Simulation summary

According to AM05, NiCuIn in No. 38 has a calculated bandgap of 0.00 eV. According to DFT (PBEsol), Sc3AlN4 in C2/m has a calculated bandgap of 0.21 eV.